Computed values

The (110) surface of zinc-blende InSb [F-43m] (9.3 Å film) was studied in DFT (r2SCAN), where its mean NN distance equals 2.824 Å, its film thickness (nucleus to nucleus) equals 7.573 Å and its minimum atomic pair distance r_min equals 2.811 Å.

A Ga atom occupying a Cd lattice site (site 1 of 2) in MgCd₂ZnO₄ [P3m1, #156] (1/8 substitution) was studied in DFT (LDA) (remark: doubtful: it includes the strain energy of another functional's geometry), where its substitution energy E_sub equals -2.11 eV.

ordered Si₀.₅Sn₀.₅ [Fm-3m, #225] was studied in PET-OMAD-S (machine-learned potential), where its bulk modulus K equals 73 GPa.

Hf3SnSe3S5 [Cm] was studied in DFT (LDA) (remark: doubtful: it includes the strain energy of another functional's geometry), where its mixing energy relative to Sn₄Se₃S₅ and Hf₄Se₃S₅ in the Cm structure equals 54.46 meV per atom.

Within DFT (LDA), P substituting for Ge (next to 2 Ge and 2 Sn) in SnGe [Pm] (25% P) is found to have a density of states N(E) averaged over approximately EF ± 0.4 eV of 0.191 states/eV per atom.

Within PBE+D3(BJ), a nanosheet of HfTe₂ (hafnium ditelluride) [P-3m1, #164] (layer count 1) is found to have a formation enthalpy of -0.68 eV atom⁻¹.

An In atom occupying a Si lattice site in ordered Si₀.₂₅Ge₀.₇₅O₂ [C2, #5] (1/4 substitution) was studied in PBEsol+D3(BJ), where its net spin magnetic moment per cell equals 1 μ_B and its highest spin magnetic moment among all atomic sites equals 0.129 μ_B.

Within PBE+D3(BJ), a sheet of BiSb3SeTe5 [Cm] (2 layers) is found to have a cleavage energy Ecl of 0.46 J/m².

Within DFT (r2SCAN), a Pb atom occupying an In lattice site (next to 1 S and 3 Se) in a sheet of In₂SSe₂ (dopant: Pb, 12.5%) (remark: doubtful: the moment doesn't fit the electron count, so bands are partly filled on this k-mesh) is found to have a net spin magnetic moment per cell of 0.555 μ_B and a highest spin magnetic moment among all atomic sites of 0.081 μ_B.

Within DFT-PBEsol, the (11-20) surface of AlGaP2 [P3m1] (7.8 Å film) is found to have a valence band maximum below the vacuum level of 5.62 eV.

The (010) surface of Ga2AlAs3 [Cm] (18.1 Å film) was studied in DFT-PBEsol, where its calculated band gap Eg equals 0.82 eV.

Within PBE+D2, RbKZn2F6 [Fm-3m] (remark: doubtful: it includes the strain energy of another functional's geometry) is found to have a formation enthalpy of -2.68 eV atom⁻¹.

Within PBE+D3(BJ), Bi₂SbAsSeTe₅ [Pm, #6] is found to have a mean nearest-neighbour (NN) distance of bismuth for a coordination number of 6 of 3.092 Å.

Within HSEsol, In₂AlAs₃(11-20) surface [P3m1, #156] (4.3 Å thick film) is found to have a valence band maximum below the vacuum level of 5.77 eV.

A neutral N vacancy defect (next to 4 Hf and 2 Ti) in TiHfCN [I-4m2, #119] (32-atom host supercell) was studied in DFT (r2SCAN), where its average outward breathing displacement of the defect's nearest neighbours equals 0.052 Å and its max. displacement of host atoms equals 0.056 Å.

InGa5Te6 [Cm] was studied in SevenNet-0+D3(BJ) (machine-learned potential), where its G_Hill equals 10.01 GPa, its aggregate Young's modulus Y (VRH) equals 26.44 GPa and its Poisson's ratio (Voigt–Reuss–Hill average) equals 0.320.

Within HSE06@PBE, the (11-20) surface of Mg2PCl [P3m1] (5.9 Å film) is found to have a calculated minimum vertical band gap of 1.886 eV.

Within vdW-DF, a (110) surface slab of NiAl (nickel monoaluminide) (roughly 8 Å in thickness, outermost Al sites occupied by Si) is found to have a work function Φ of 4.81 eV.

Within DFT-PBEsol, a nanosheet of ordered WS₁.₅Se₀.₅ [Cm, #8] (layer count 1) (remark: doubtful: it includes the strain energy of another functional's geometry) is found to have a formation enthalpy of -0.83 eV atom⁻¹.

A neutral H interstitial in Mg4AlNbO8 [I-4] (28-atom cell, from the pure elements) was studied in SCAN (remark: doubtful: it includes the strain energy of another functional's geometry), where its ΔEf equals 1.47 eV.

Within DFT (LDA), the (11-20) surface of InBi [P63/mmc] (6.5 Å film) is found to have a density of states N(E) averaged over approximately EF ± 0.4 eV of 0.612 states/eV per atom.

Within vdW-DF-cx, a neutral Te vacancy defect (site 3 of 3) in Hf₄S₂Se₃Te₃ [P3m1, #156] (36-atom host supercell, chemical potentials taken from the elemental phases) (remark: doubtful: it includes the strain energy of another functional's geometry) is found to have a ΔEf of 2.87 eV.

InAlSbAs [P3m1, #156] was studied in DFT-PBEsol, where its calculated HOMO-LUMO gap equals 0.000 eV.

A (110) film of K (about 11 Å thick, with Mg for the outermost K) was studied in PBEsol+D3, where its work function Φ equals 3.19 eV.

A neutral As vacancy defect in ordered AlP₀.₅As₀.₅ [P-4m2, #115] (32-atom host supercell) was studied in DFT (LDA) (remark: doubtful: the moment doesn't fit the electron count, so bands are partly filled on this k-mesh), where its calculated largest gap near EF equals 0.335 eV and its calculated HOMO-LUMO gap equals 0.000 eV.

Within DFT-PBE, a nanosheet of HfSn₂Se₆ [C2/m, #12] (2-layer) is found to have a valence band maximum below the vacuum level of 5.90 eV.

Within revPBE, a (001) surface slab of NbH (niobium monohydride) (roughly 8 Å in thickness, outermost H sites occupied by Br) is found to have a work function Φ of 3.62 eV.

A neutral H interstitial in RuZnB₄ [Pmm2, #25] (24-atom host supercell, chemical potentials taken from the elemental phases) was studied in DFT-PBE, where its ΔEf equals 0.60 eV.

Within HSE06@PBE, the (100) surface of rutile GeO2 [P42/mnm] (4.4 Å film) is found to have an E_vac − E_CBM of 5.74 eV.

Pt₄S₂SbSe₅ [P3m1, #156] (far configuration) was studied in r2SCAN+SOC (remark: doubtful: it includes the strain energy of another functional's geometry), where its defect pairing energy (negative when pairing is favourable) equals -0.123 eV.

A vanadium atom occupying a W lattice site in a sheet of WSe₂ (tungsten diselenide) (1/12 substitution) was studied in DFT-PBEsol, where its work function Φ equals 5.24 eV.

Within MACE-MPA-0+D3(BJ) (machine-learned potential), a neutral W vacancy defect (site 1 of 4) in ordered WS₀.₇₅Se₁.₂₅ [P3m1, #156] (36-atom host supercell, chemical potentials taken from the elemental phases) is found to have a ΔEf of 3.14 eV.